First-principles data

1. BiHgMg (F-43m, no. 216): PBEsol frequency of the lowest Γ-point optical mode (negative values denote imaginary frequencies) 85.85 cm⁻¹
2. InOBr (Pmmn, no. 59), +4.5% uniaxial strain along [010]: vdW-DF-cx frequency of the lowest Γ-point optical mode (negative values denote imaginary frequencies) 49.12 cm⁻¹
3. BN (P6_3/mmc, no. 194): GFN1-xTB (tight binding) frequency of the lowest Γ-point optical mode (negative values denote imaginary frequencies) 18.84 cm⁻¹
4. AlGaAg2S4 (I-4, no. 82), +1.6% biaxial strain in the (001) plane: PET-OMAD-S (machine-learned potential) frequency of the lowest Γ-point optical mode (negative values denote imaginary frequencies) 35.58 cm⁻¹